{"formula": "HgN₂Br₂", "sg": "C2/m", "xc": "r²SCAN+rVV10", "mercury 5d occupation number per atom": 9.9, "centroid of the occupied Hg 5d PDOS (E_VBM = 0) [eV]": -5.51, "nitrogen 2p occupation number per atom": 3.0, "centroid of the occupied N 2p PDOS (E_VBM = 0) [eV]": -4.64, "bromine 4p occupation number per atom": 5.5, "centroid of the occupied Br 4p PDOS (E_VBM = 0) [eV]": -1.37}
{"formula": "C₂₂H₂₈I₂N₄Ni", "sg": "P1̄", "xc": "r²SCAN+rVV10", "carbon 2p occupation number per atom": 2.9, "centroid of the occupied C 2p PDOS (E_VBM = 0) [eV]": -5.70, "iodine 5p occupation number per atom": 5.4, "centroid of the occupied I 5p PDOS (E_VBM = 0) [eV]": -1.77}
{"formula": "Zn₃Ga", "sg": "Pm3̄m", "xc": "r2SCAN", "zinc 3d occupation number per atom": 10, "band center ε_3d − EF of occupied Zn states [eV]": -7.90, "gallium 4s occupation number per atom": 1.7, "band center ε_4s − EF of occupied Ga states [eV]": -6.57, "gallium 4p occupation number per atom": 3.3, "band center ε_4p − EF of occupied Ga states [eV]": -4.05}
{"formula": "CsK4Cu3F12", "sg": "Im-3", "xc": "r2SCAN", "fluorine 2p occupation number per atom": 5.7, "band center ε_2p − EF of occupied F states [eV]": -3.19}
{"formula": "Ba₂PbB₂S₆", "sg": "C2/m", "xc": "r²SCAN+rVV10", "sulfur 3p occupation number per atom": 4.8, "centroid of the occupied S 3p PDOS (E_VBM = 0) [eV]": -2.51}
{"formula": "LaAc₂NpO₈", "sg": "P2/m", "xc": "r2SCAN", "lanthanum 5d occupation number per atom": 1.1, "centroid of the occupied La 5d PDOS (E_VBM = 0) [eV]": -1.94, "lanthanum 4f occupation number per atom": 0.2, "centroid of the occupied La 4f PDOS (E_VBM = 0) [eV]": -0.88, "actinium 6d occupation number per atom": 1.1, "centroid of the occupied Ac 6d PDOS (E_VBM = 0) [eV]": -2.37}
{"formula": "Ag2PbMgF6", "sg": "P21/c", "xc": "r2SCAN", "silver 4d occupation number per atom": 9.9, "centroid of the occupied Ag 4d PDOS (E_VBM = 0) [eV]": -0.74, "lead 6s occupation number per atom": 1.9, "centroid of the occupied Pb 6s PDOS (E_VBM = 0) [eV]": -5.08, "lead 6p occupation number per atom": 0.7, "centroid of the occupied Pb 6p PDOS (E_VBM = 0) [eV]": -4.15}
{"formula": "CsKZnI4", "sg": "P21/m", "xc": "r²SCAN+rVV10", "cesium 5p occupation number per atom": 6.0, "centroid of the occupied Cs 5p PDOS (E_VBM = 0) [eV]": -7.47, "potassium 3p occupation number per atom": 6.0, "centroid of the occupied K 3p PDOS (E_VBM = 0) [eV]": -12.86, "zinc 3d occupation number per atom": 10, "centroid of the occupied Zn 3d PDOS (E_VBM = 0) [eV]": -6.02}
{"formula": "Au3Ge2Sb2", "sg": "C2/m", "xc": "r2SCAN", "antimony 5s occupation number per atom": 1.9, "band center ε_5s − EF of occupied Sb states [eV]": -9.13, "antimony 5p occupation number per atom": 3.2, "band center ε_5p − EF of occupied Sb states [eV]": -3.15}
{"formula": "La₂PtCu₂", "sg": "C2/m", "xc": "r2SCAN", "lanthanum 5d occupation number per atom": 2.2, "band center ε_5d − EF of occupied La states [eV]": -2.31, "lanthanum 4f occupation number per atom": 0.2, "band center ε_4f − EF of occupied La states [eV]": -2.22, "platinum 5d occupation number per atom": 9.0, "band center ε_5d − EF of occupied Pt states [eV]": -3.58}
{"formula": "CaPt₂Au₃", "sg": "P6/mmm", "xc": "r2SCAN", "platinum 5d occupation number per atom": 9.3, "band center ε_5d − EF of occupied Pt states [eV]": -2.29, "gold 5d occupation number per atom": 9.7, "band center ε_5d − EF of occupied Au states [eV]": -4.44}
{"formula": "AuIn₅S₈", "sg": "F4̄3m", "xc": "r2SCAN", "gold 5d occupation number per atom": 9.7, "centroid of the occupied Au 5d PDOS (E_VBM = 0) [eV]": -2.75, "indium 5s occupation number per atom": 0.9, "centroid of the occupied In 5s PDOS (E_VBM = 0) [eV]": -6.42, "indium 5p occupation number per atom": 1.5, "sulfur 3p occupation number per atom": 4.7}
{"formula": "Ba₂CaUO₆", "sg": "P2₁/c", "xc": "r2SCAN", "barium 5p occupation number per atom": 5.9, "centroid of the occupied Ba 5p PDOS (E_VBM = 0) [eV]": -10.73, "uranium 6d occupation number per atom": 1.8, "centroid of the occupied U 6d PDOS (E_VBM = 0) [eV]": -2.75, "uranium 5f occupation number per atom": 2.5, "centroid of the occupied U 5f PDOS (E_VBM = 0) [eV]": -1.61}
{"formula": "V5P2N", "sg": "Pbam", "xc": "r2SCAN", "vanadium 3d occupation number per atom": 4.0, "band center ε_3d − EF of occupied V states [eV]": -2.37, "phosphorus 3p occupation number per atom": 3.6, "band center ε_3p − EF of occupied P states [eV]": -5.23, "nitrogen 2p occupation number per atom": 4.1, "band center ε_2p − EF of occupied N states [eV]": -6.16}
{"formula": "C₁₁H₁₅ClN₄O₂", "sg": "P1̄", "xc": "r²SCAN+rVV10", "carbon 2p occupation number per atom": 2.8, "centroid of the occupied C 2p PDOS (E_VBM = 0) [eV]": -4.79, "hydrogen 1s occupation number per atom": 0.7, "centroid of the occupied H 1s PDOS (E_VBM = 0) [eV]": -4.68, "oxygen 2p occupation number per atom": 4.4, "centroid of the occupied O 2p PDOS (E_VBM = 0) [eV]": -3.44}
{"formula": "Zr₂Rh₃Si", "sg": "R3̄m", "xc": "r2SCAN", "zirconium 4d occupation number per atom": 2.9, "band center ε_4d − EF of occupied Zr states [eV]": -2.66, "rhodium 4d occupation number per atom": 8.3, "band center ε_4d − EF of occupied Rh states [eV]": -3.24, "silicon 3p occupation number per atom": 2.9, "band center ε_3p − EF of occupied Si states [eV]": -4.23}
{"formula": "Hf₂Al₆Si", "sg": "C2/m", "xc": "r2SCAN", "hafnium 5d occupation number per atom": 3.5, "band center ε_5d − EF of occupied Hf states [eV]": -2.52, "aluminum 3p occupation number per atom": 2.1, "band center ε_3p − EF of occupied Al states [eV]": -3.92, "silicon 3p occupation number per atom": 2.6, "band center ε_3p − EF of occupied Si states [eV]": -3.87}
{"formula": "Pd₅ZnSe", "sg": "P4/mmm", "xc": "r2SCAN", "palladium 4d occupation number per atom": 9.3, "band center ε_4d − EF of occupied Pd states [eV]": -2.77, "zinc 3d occupation number per atom": 10, "band center ε_3d − EF of occupied Zn states [eV]": -6.87, "selenium 4p occupation number per atom": 4.3, "band center ε_4p − EF of occupied Se states [eV]": -5.48}
{"formula": "NaLi2BO3", "sg": "P21/c", "xc": "r2SCAN", "boron 2p occupation number per atom": 1.1, "centroid of the occupied B 2p PDOS (E_VBM = 0) [eV]": -4.15, "oxygen 2p occupation number per atom": 5.2, "centroid of the occupied O 2p PDOS (E_VBM = 0) [eV]": -2.44}
{"formula": "Ba₄InSbO₈", "sg": "Cmmm", "xc": "r2SCAN", "barium 5p occupation number per atom": 5.9, "centroid of the occupied Ba 5p PDOS (E_VBM = 0) [eV]": -10.61, "indium 5s occupation number per atom": 0.6, "centroid of the occupied In 5s PDOS (E_VBM = 0) [eV]": -4.94, "indium 5p occupation number per atom": 0.7, "centroid of the occupied In 5p PDOS (E_VBM = 0) [eV]": -3.14}
{"formula": "Ge₃SiTe₄", "sg": "Pmn2₁", "xc": "r²SCAN+rVV10", "germanium 4s occupation number per atom": 1.9, "centroid of the occupied Ge 4s PDOS (E_VBM = 0) [eV]": -7.73, "germanium 4p occupation number per atom": 2.2, "silicon 3p occupation number per atom": 2.3, "tellurium 5s occupation number per atom": 1.8, "centroid of the occupied Te 5s PDOS (E_VBM = 0) [eV]": -11.77}
{"formula": "Cu2MgSnS4", "sg": "I-42m", "xc": "r2SCAN", "copper 3d occupation number per atom": 9.8, "centroid of the occupied Cu 3d PDOS (E_VBM = 0) [eV]": -1.70, "tin 5s occupation number per atom": 1.2, "centroid of the occupied Sn 5s PDOS (E_VBM = 0) [eV]": -9.19, "tin 5p occupation number per atom": 2.0, "sulfur 3p occupation number per atom": 4.9}
{"formula": "La2Ir9Al16", "sg": "Immm", "xc": "r2SCAN", "lanthanum 5d occupation number per atom": 2.2, "band center ε_5d − EF of occupied La states [eV]": -2.69, "lanthanum 4f occupation number per atom": 0.2, "band center ε_4f − EF of occupied La states [eV]": -1.92, "iridium 5d occupation number per atom": 8.2, "band center ε_5d − EF of occupied Ir states [eV]": -3.29}
{"formula": "Y₆AgIn", "sg": "I4/mmm", "xc": "r2SCAN", "yttrium 4d occupation number per atom": 2.0, "band center ε_4d − EF of occupied Y states [eV]": -1.04, "silver 4d occupation number per atom": 9.8, "band center ε_4d − EF of occupied Ag states [eV]": -4.83, "indium 5s occupation number per atom": 1.2, "band center ε_5s − EF of occupied In states [eV]": -5.67}